DFT results

Within DFT (r2SCAN), trigonal Fe2Si [P-3m1, #164] (under biaxial strain of +1% in the (0001) plane) (remark: doubtful; without LO-TO splitting) is found to have a top optical phonon of 369 cm⁻¹.